DFT results

Calculations on the aqueous cleavage of the Si-O bond of Si(CH3)(OH)2-OSiH3 (a cluster model of a low-k organosilicate) by OH⁻ (6 further explicit waters, etchant at 1 mol/L, associative path) with r2SCAN-D4/SMD//B3LYP-D4 (remark: this method missed its lab check) yield a Gibbs energy of activation at 25 °C taken as the largest increase from the reactants or any preceding minimum of 62.9 kJ/mol and a base-10 logarithm of the per-bond Eyring rate in s⁻¹ at 25 °C and an etchant concentration of 1 mol L⁻¹ of 1.8.

Calculations on the aqueous oxidation of the Si-C bond of Si(OSiH3)2(OH)-CH3 (a cluster model of a low-k organosilicate) by H2SO5 (3 further explicit waters, etchant at 1 mol/L, its parts already together, multistep oxidation) with ωB97M-V/SMD//B3LYP-D4 (remark: this method missed its lab check; B3LYP-D4 and ωB97M-V disagree, so the saddle may be misplaced; probably too high, as this functional overestimates saddles with a long O-O bond) yield a Gibbs energy of activation at 25 °C taken as the largest increase from the reactants or any preceding minimum of 173.6 kJ/mol and a log10(k_Eyring/s⁻¹) per bond at 25 °C with 1 mol/L pre-associated etchant of -17.6.

With LC-ωPBE-D3(BJ)/SMD//B3LYP-D4, we obtain for the HF-induced Si-Si cleavage of the SiGe model cluster Si(OH)3-Si(GeH3)3 in water (explicit solvation by 3 further H2O, 1 mol dm⁻³ etchant, by an associative mechanism) (remark: this method missed its lab check) a Gibbs energy of activation at 25 °C taken as the largest increase from the reactants or any preceding minimum of 80.2 kJ/mol and a base-10 logarithm of the per-bond Eyring rate in s⁻¹ at 25 °C and an etchant concentration of 1 mol L⁻¹ of -1.3.

Calculations on HCl-induced splitting of Ge(OH)-OGeOH (GeO model cluster) at its Ge–O bond under aqueous conditions (extra explicit H2O: 3, etchant: 1 mol/L, preassociated, mechanism: associative) with ωB97M-V/C-PCM//B3LYP-D4 (remark: this method missed its lab check) yield a Gibbs energy of activation at 25 °C taken as the largest increase from the reactants or any preceding minimum of 24.3 kJ/mol and a log10(k_Eyring/s⁻¹) per bond at 25 °C with 1 mol/L pre-associated etchant of 8.5.

Calculations on the titanium silicate model compound SiF3-OTi(OH)3 undergoing Si–O cleavage by OH⁻ in aqueous medium (3 additional explicit waters, etchant concentration 1 mol/L, associative mechanism, alternative to the lowest-energy path located) with LC-ωPBE-D3(BJ)/SMD//B3LYP-D4 (remark: this method missed its lab check; the metal has fewer neighbors than in many solids, so may react far more easily than its film; the metal may hold too few waters; forms with a further bridge, which can be much lower, were left out) yield a Gibbs energy of activation at 25 °C taken as the largest increase from the reactants or any preceding minimum of 49.0 kJ/mol.

With ωB97M-V/C-PCM//B3LYP-D4, we obtain for the aqueous GeH2F-SiH3 + HF2⁻ reaction (Ge–Si cleavage, SiGe cluster model) (3 additional H2O treated explicitly, etchant at 1 mol dm⁻³, associative route as a second alternative to the lowest found) (remark: this method missed its lab check; rough, as a constrained structure stands in for a saddle; ωB97M-V's barriers for Ge and SiGe are far above those from measured etch rates) a Gibbs energy of activation at 25 °C taken as the largest increase from the reactants or any preceding minimum of 153.2 kJ/mol.

Calculations on the H3PO4-aided aqueous reaction of water with the SiCN model cluster SiF3-NHCH3 that breaks the Si–N bond (explicit solvation by 3 further H2O, 1 mol dm⁻³ etchant, by an associative mechanism) with PBE0-D3(BJ)/SMD//B3LYP-D4 (remark: this method missed its lab check; ωB97M-V's Si-N barriers are far below those from measured etch rates) yield a Gibbs energy of activation at 25 °C taken as the largest increase from the reactants or any preceding minimum of 54.4 kJ/mol and a base-10 logarithm of the per-bond Eyring rate in s⁻¹ at 25 °C and an etchant concentration of 1 mol L⁻¹ of 3.3.

With LC-ωPBE-D3(BJ)/SMD//B3LYP-D4, we obtain for the aqueous cleavage of the B-O bond of B(OH)F-OSi(OH)3 (a cluster model of borosilicate glass) by HF2⁻ with NH4⁺ (3 further explicit waters, etchant at 1 mol/L, its parts already together, associative path) (remark: this method missed its lab check; rough, as its top isn't a saddle) a ΔG‡ at 25 °C (maximum rise in G from the reactants or any prior on- or off-path minimum) of 56.1 kJ/mol and a log10(k_Eyring/s⁻¹) per bond at 25 °C with 1 mol/L pre-associated etchant of 3.0.

Calculations on the aqueous cleavage of the Hf-O bond of HfF3-OSi(OH)3 (a cluster model of a silicate of Hf) by acid hydrolysis with H3O⁺ (extra explicit H2O: 3, etchant: 1 mol/L, reaction type: hydrolysis) with LC-ωPBE-D3(BJ)/SMD//B3LYP-D4 (remark: this method missed its lab check; B3LYP-D4 and ωB97M-V disagree, so the saddle may be misplaced; the metal has fewer neighbors than in many solids, so may react far more easily than its film; the metal may hold too few waters; ωB97M-V's barriers on metals are below measured ones; forms with a further bridge, which can be much lower, were left out) yield a Gibbs energy of activation at 25 °C taken as the largest increase from the reactants or any preceding minimum of 19.5 kJ/mol and a base-10 logarithm of the per-bond Eyring rate in s⁻¹ at 25 °C and an etchant concentration of 1 mol L⁻¹ of 9.4.